Simulation summary

Within PBEsol on HSE06 geometries, a technetium dopant on a gallium site in beta-gallium sesquioxide [C2/m, No. 12] (charge +1, spin 3/2, on the Ga site with 6 O at a mean 2.00 Å, about Cs symmetry, nucleus: Tc with 6 O at 1.97 to 2.05 Å, part of the defect and with the most spin) is found to have a net spin within the atom's Voronoi cell of 2.251 electrons.

Within r²SCAN on HSE06 geometries, Ta on Hf's site next to Y on Zr's site in HfZrO4 [Pc] (polar orthorhombic phase, Hf and Zr in alternate (001) planes, charge -1, spin 1/2, about C1 symmetry) is found to have a N↑ − N↓ summed over all Hf atoms of 0.02 electrons, a N↑ − N↓ summed over all O atoms of 0.23 electrons, a N↑ − N↓ summed over all Ta atoms of 0.64 electrons, a N↑ − N↓ summed over all Y atoms of 0.00 electrons and a N↑ − N↓ summed over all Zr atoms of 0.11 electrons.

The N_Ga defect in alpha-GaN (charge -2, spin 1, about C1 symmetry, nucleus: Ga with 4 N at 1.91 to 1.93 Å, 1.91 Å from the atom with the most spin) was studied in r²SCAN on HSE06 geometries (remark: the state is in doubt; the ground state is unsure; the isotropic part lacks core polarization; in a test radical the isotropic part was over 25% off the all-electron value), where its Fermi contact term for ⁶⁹Ga equals 197 MHz and its Ga-69 dipolar hyperfine constant A_dip (A∥ = A_iso + 2A_dip) equals 15.7 MHz.

the transition state of the gas-phase protolysis W(OH)3Cl2 + H2O → W(OH)4Cl + HCl (doublet path) was studied in ωB97X-D3(BJ) (remark: a structure keeps a stray imaginary mode), where its imag. freq. (abs. value) equals 711 1/cm, its net charge of the first reactant fragment from Hirshfeld population analysis equals -0.06 e and its summed atomic spin populations Σρ_spin of the reactant 1 fragment equals 0.96.

Within RPBE//rev-vdW-DF2, the Ir(100) surface reaction Ir(cod)* + O* → Ir* + cyclo[CH(O)CH2CH2CHCHCH2CH2CH]* (cod: 1,5-cyclooctadiene) (remark: this method puts whole depositions too far uphill) is found to have a Δ_rE for separately adsorbed species of 1.87 eV.

Within GGA-PBEsol, the band of the antisymmetric C-H stretch of CH3 bonded to Si (mixed with the antisymmetric C-H stretch of CH3 bonded to N; 4 modes per cell) at the reacting site after the step SiMe2(NMe2)2 → SiMe2(NMe2)* + NMe2* on pristine α-Al2O3(0001) (1.4 nm² supercell) (remark: such values missed their lab check in r2SCAN+rVV10; other bonds also changed, which the equation doesn't show; the product may have lower forms) is found to have an intensity-weighted band center in the harmonic approximation of 3002 1/cm.

The Te_i defect in zinc-blende CdTe (M_tot = 1 μ_B at q = +1, M_tot = 0 μ_B at q = 0) was studied in HISS (remark: such values missed their lab check), where its reorganization energy in charge state +1, from the optimized geometry of charge state 0 equals 0.28 eV, its Huang–Rhys factor S for relaxation in charge state +1 from the geometry of charge state 0 equals 61, its effective phonon energy ħΩ in charge state +1, along the +1/0 configuration coordinate equals 4 meV, its reorganization energy in charge state 0, from the optimized geometry of charge state +1 equals 0.35 eV, its Huang–Rhys factor S for relaxation in charge state 0 from the geometry of charge state +1 equals 37 and its effective phonon energy ħΩ in charge state 0, along the +1/0 configuration coordinate equals 9 meV.

The reaction O-Hf(NMe2)3* + H2O → O-Hf(NMe2)2(OH)* + HNMe2 (co-reactant's ligand exchange; following O-H* + Hf(NMe2)4 → O-Hf(NMe2)3* + HNMe2; the grafted Hf is bonded to one O and one OH of the surface) on amorphous Ta2O5 with 4.7 OH per nm² (1.27 nm² cell) was studied in r²SCAN+rVV10 (remark: one patch of a glass that a learned potential made; the starting surface has a lower form), where its QTAIM (Bader) charge of the reacting Hf atom at the transition state equals 2.54 e, its QTAIM (Bader) charge of the reacting N atom at the transition state equals -1.25 e, its QTAIM (Bader) charge of the reacting O atom at the transition state equals -1.23 e and its QTAIM (Bader) charge of the reacting H atom at the transition state equals 0.59 e.

An ordered monolayer of the thiol C11H25NS (R-SH → RS* + ½ H2, R = 11-aminoundecyl) on bare TiN(100) (3.2 molecules per nm², 2 per cell) was studied in BEEF-vdW on rev-vdW-DF2 geometries (remark: this kind of calculation missed its lab check; such changes were mostly too negative), where its coating-induced work function change equals 0.01 eV.

The band of the Si-O stretch of O bonded to Hf and Si (mixed with the Hf-O stretch of O bonded to Hf and Si; one mode per cell) at the reacting site after the step Hf-O-H* + TiCl4 → Hf-O-TiCl3* + HCl (earlier: HfCl4 binds at O-H and loses Cl as HCl, then H2O replaces the grafted group's Cl with OH, releasing HCl (three times)) on α-cristobalite SiO2(101) surface with 4.9 single silanol groups per nm² (1.6 nm² supercell) was studied in rev-vdW-DF2 (remark: such values missed their lab check in r2SCAN+rVV10; the product may have lower forms), where its harmonic wavenumber equals 995 1/cm.

a single Mn adatom at an A step (with a square microfacet) of Ni(111) was studied in transition-state theory on r²SCAN+rVV10 with RPBE's prefactor (remark: this method missed its lab check on barriers; only a scale, as the barrier is under 3 kT), where its adatom jump rate per path on the terrace at 25 °C equals 3.4e+11 s⁻¹, its adatom jump rate per path on the terrace at 100 °C equals 4.7e+11 s⁻¹, its adatom jump rate per path on the terrace at 250 °C equals 6.9e+11 s⁻¹ and its adatom jump rate per path on the terrace at 400 °C equals 8.5e+11 s⁻¹.

orthorhombic antipolar HfO2 (space group No. 61, Pbca) containing yttrium on 6.25% of its cation sites and charge-balancing oxygen vacancies on 1.56% of its O sites (epitaxial constraint: polar phase (111), biaxial strain +1%, orientation of lowest energy for this phase, 1 SQS, Hf30Y2O63) was studied in HSE06 on r²SCAN+rVV10 geometries (remark: not checked against measurements), where its total energy relative to the ferroelectric orthorhombic (Pca2_1) film equals -8.2 meV per formula unit.

A surface Si atom (bonded to 2 Si and Ge, and to N of the adsorbate; 0.6 Å below the adsorbate-free surface's top heavy atom) beside intact adsorbed Hf(NMe2)4 on p(2×2) asymmetric-dimer phase of clean Si0.5Ge0.5(100) (coverage = 0.82/nm2) was studied in r²SCAN ΔSCF on r²SCAN+rVV10 geometries (remark: its lab check passed, but had no case like this; one random arrangement of the alloy; a bond of the surface opens), where its Si 2p3/2 binding energy (referenced to the vacuum level of the adsorbate-free surface, calibrated to one measured line) equals 104.67 eV, its ΔBE(Si 2p3/2) vs. the substrate peak equals 0.46 eV, its Si 2p3/2 core-level shift excluding final-state screening, relative to the same line of the substrate equals 0.28 eV and its Si 2p3/2 core-level shift from the substrate line (final-state part only) equals 0.18 eV.

ferroelectric orthorhombic (Pca2_1) HfO2 with 1.56% uncompensated oxygen vacancies (per O site) (in its most stable orientation for a coherent match to the (001) plane of the polar polymorph under 0% biaxial strain, Hf32O63 supercell) was studied in LDA (remark: not checked against measurements), where its shortest cell edge in the pseudocubic setting equals 4.976 angstrom, its intermediate-length cell edge in the pseudocubic setting equals 4.987 angstrom and its largest pseudocubic lattice parameter equals 5.181 angstrom.

Within r²SCAN on HSE06 geometries, N_i-Bi_Si in diamond cubic Si (net charge +1, electron spin 1/2, roughly Cs local symmetry) (remark: sensitive to the k-mesh) is found to have a N↑ − N↓ summed over all Bi atoms of 0.05 electrons, a N↑ − N↓ summed over all N atoms of 0.03 electrons and a N↑ − N↓ summed over all Si atoms of 0.92 electrons.

Within r²SCAN molecular dynamics, one impact of a neutral 25 eV Ar atom on free sheet of graphene (arriving at 90° to the surface plane, directed at a point 0.1 Å from the center of the broadest gap among the uppermost atoms, line of approach 1.32 and 1.36 Å from two top carbon atoms, target at 0 K, depths beneath the host's outermost atom, negative toward the vacuum) (remark: one trajectory, not a mean) is found to have a depth of the projectile at t = 71.4 fs of -1.80 angstrom.

A Zn atom (bonded to 5 O; 2.94 Å from the defect) at an O vacancy holding one H (charge +1; as H on metal; the missing O was bonded to 2 In and 2 Ga; nearest metals In at 2.1 Å, Ga at 2.2 Å, Ga at 2.4 Å, In at 2.5 Å and Zn at 2.9 Å) in amorphous In-Ga-Zn oxide (In:Ga:Zn = 2:3:1) was studied in r²SCAN (remark: such values missed their lab check; a learned potential made the glass; the sign means little, as η is near 1), where its ⁶⁷Zn quadrupole coupling C_Q (eQV_zz/h) equals 10.3 MHz and its asymmetry parameter of the nuclear quadrupole interaction equals 0.93.

A Zn atom (bonded to 4 O at 1.94 to 2.00 Å) (the higher in coupling of 2 such) in amorphous In-Zn-O with In:Zn = 1:5 (quenched sample no. 3, free of defects) was studied in r²SCAN with semicore states (remark: such values missed their lab check; a learned potential made the glass), where its ⁶⁷Zn quadrupole coupling C_Q (eQV_zz/h) equals 18.5 MHz.

Within PBEsol on rescaled r²SCAN geometries (VASP), Sn solute atom at an B lattice site, coherent TB on (111), in BP [F-43m, #216] (rotation twin, q = +1, ΔE = E(defect at twin) − E(defect in bulk on the polar fault's lower-energy side)) (remark: not checked against measurements; uncertain by about 0.005 eV from the potential step across the fault) is found to have a site energy E_site in hexagonal (ABA) stacking at a distance of 1.0 Å from the central plane of the fault in the anion-face direction of -0.143 eV and a site energy ΔE in a cubic stacking environment, 1.6 Å from the centre of the planar defect towards the cation-terminated face of -0.053 eV.

an m-Hf0.5Zr0.5O2 (001) slab in vacuum (P21/c, 6 cation layers) (layer-ordered Hf/Zr, (2×1) surface cell, no adsorbates, 2 La on Hf sites with 1 O vacancy per 53 Å² cell, dopants in the first cation layer on the face with the lower pre-doping vacuum level) was studied in r²SCAN on r²SCAN+rVV10 geometries (remark: not checked against measurements; includes a lasting rearrangement of the host), where its dopant solution energy (source: hexagonal La2O3, sink: monoclinic HfO2) equals -0.788 eV per La and its dopant-induced change in the vacuum energy difference across the slab (surface with higher E_vac before doping minus the opposite surface) equals 1.66 eV.

CC(O)CHC(CF2)O* → CC(O)CHC(CF)O* + F* on η2-CuAl(001) (Al/Cu-terminated, axis convention b < c < a) was studied in harmonic transition-state theory on optB88-vdW//rev-vdW-DF2 (remark: the same calculation in rev-vdW-DF2 missed its lab check on barriers; the surface itself rearranges), where its log10 k_f(200 °C) in s⁻¹ equals 11.9, its log10 k_f(300 °C) in s⁻¹ equals 12.1, its log10 k_f(400 °C) in s⁻¹ equals 12.2 and its log10 k_b (s⁻¹ per site, unit coverages) at 300 °C equals -3.7.

Within harmonic transition-state theory on optB88-vdW//rev-vdW-DF2, the reaction Rh(Me-amd)(CO)2* → Rh(CO)2* + Me-amd* on Rh(111) precovered with 15.9 Zn per nm² (1.57 nm² cell, Me-amd: N,N'-dimethylacetamidinate) (remark: the same calculation in rev-vdW-DF2 missed its lab check on clean surfaces' barriers; the saddle is mainly another motion than the bond's breaking; may be too fast, as any rise to the separated fragments isn't counted) is found to have a log10 k_f(200 °C) in s⁻¹ of 10.6, a log10 k_f(300 °C) in s⁻¹ of 10.9, a log10 k_f(400 °C) in s⁻¹ of 11.2 and a reactive sticking coefficient at 300 °C (log10) of 0.0.

Within r²SCAN, an O atom (bonded to 3 In; 3.11 Å from the defect) at an O vacancy with one H 2.8 Å away (charge -1; as H on metal; the missing O was bonded to 4 In; the metals nearest to the vacant site are In at 1.8 Å, In at 2.1 Å, In at 2.1 Å, In at 2.6 Å and In at 3.7 Å) in amorphous In2O3 (remark: such values missed their lab check; a learned potential made the glass; it may ionize in a larger cell; metals trap two of the electrons, and in HSE06 such forms are almost never as stable as charge +1) is found to have a ¹⁷O NMR quadrupolar coupling parameter C_Q of 5.94 MHz and an asymmetry parameter of the nuclear quadrupole interaction of 0.16.

Zn_Ga-O_P in cubic GaP (charge -1, spin 1/2, about Cs symmetry, nucleus: P with 4 Ga at 2.36 to 2.37 Å, 6.0 Å from the atom with the most spin, mean of 2 alike) was studied in HSE (remark: this charge is never the stable one), where its net spin within the atom's Voronoi cell equals 0.018 electrons, its spin-up minus spin-down s occupation in the atom's PAW sphere equals 0.003 electrons and its N_p↑ − N_p↓ in the atom's PAW sphere equals 0.008 electrons.

CH3CCH2_ads → CH3CCH_ads + H_ads on aluminum-terminated Ni2Al3(10-11) was studied in harmonic transition-state theory on r²SCAN+rVV10//rev-vdW-DF2 (remark: the same calculation in rev-vdW-DF2 missed its lab check on barriers), where its log10 k_f(200 °C) in s⁻¹ equals 7.8, its log10 k_f(300 °C) in s⁻¹ equals 8.8, its log10 k_f(400 °C) in s⁻¹ equals 9.4 and its log10 k_b (s⁻¹ per site, unit coverages) at 300 °C equals 5.0.

An In atom (bonded to 5 O; 3.31 Å from the defect) at interstitial H (charge +1; as a hydroxyl; nearest metals Ga at 2.6 Å, In at 2.7 Å, In at 2.8 Å, In at 2.9 Å and Zn at 3.3 Å) in amorphous phase of In-Ga-Zn-O with 5:1:6 cation stoichiometry was studied in LAK on r²SCAN geometries (remark: such values missed their lab check, which had only other elements; a learned potential made the glass), where its indium-115 quadrupolar coupling C_Q equals 266 MHz.

Within G0W0@ωB97X-D3(BJ)//ωB97X-D3(BJ), gaseous TiBr2 (name: titanium dibromide) (remark: not checked against measurements) is found to have a binding energy of the occupied level numbered 1 from the HOMO, degenerate sets counted once of 8.6 eV, a binding energy of the occupied level numbered 2 from the HOMO, degenerate sets counted once of 9.8 eV, a binding energy of the occupied level numbered 3 from the HOMO, degenerate sets counted once of 10.9 eV, a binding energy of the occupied level numbered 4 from the HOMO, degenerate sets counted once of 11.2 eV, a binding energy of the occupied level numbered 5 from the HOMO, degenerate sets counted once of 11.3 eV and a binding energy of the occupied level numbered 6 from the HOMO, degenerate sets counted once of 12.5 eV.

The Ru_Sb defect in antimonselite (Sb2Se3) (substitutional on Wyckoff letter c (multiplicity 4), selenium coordination number 5, mean neighbour distance 2.84 Å) was studied in r²SCAN+rVV10 (remark: this charge state isn't settled), where its shortest Ru–Se bond length, q = -1 equals 2.37 angstrom, its ruthenium displacement from the lattice site in the -1 charge state equals 0.28 angstrom, its shortest Ru–Se bond length, q = -2 equals 2.47 angstrom and its ruthenium displacement from the lattice site in the -2 charge state equals 0.38 angstrom.

Within r²SCAN+rVV10, one He atom on defective freestanding ML 1H-MoSe2 (single Se vacancy in the top plane) (at the saddle point for passage through the sheet) is found to have a harmonic frequency of the adsorbate's highest mode (frozen substrate) of 846 1/cm, a 2nd highest harmonic normal-mode frequency of the guest with all host atoms fixed of 645 1/cm and an imaginary vibrational frequency along the pathway with the membrane atoms frozen of 332 1/cm.

Within ωB97X-D3(BJ), the transition state for the gas-phase protolysis reaction RhClI2 + HI → RhI3 + HCl (reaction path with 2S+1 = 1) is found to have a bond-forming H···Cl distance of 1.98 angstrom and a MBO of the forming H–Cl bond of 0.18.

Within optB88-vdW//rev-vdW-DF2, SiCl3N(C(CH3)(NCH3))(CH3) adsorbed on Ni/Si-terminated NiSi(010) (axes b < a < c) (remark: the same calculation in rev-vdW-DF2 missed its lab check; a lower, chelated state may have been missed) is found to have an adsorbate binding energy (negative = attractive) of -1.76 eV and a formation energy against CH4(g), NH3(g), SiH4(g), HCl(g) and H2(g) of -0.45 eV.

the reaction 2 Co(acac)3(g) + 9 Al(CH3)3(g) → Co2Al9(s) + 9/2 CH3CHCH2(g) + 15/2 C2H4(g) + 12 CO(g) + 33/2 CH4(g) (acac: acetylacetonate) was studied in ωB97M-V with measured sublimation enthalpies and rev-vdW-DF2's formation energy of the solid (remark: this method missed its lab check), where its heat of reaction at 298 K (ΔH) equals 5.37 eV.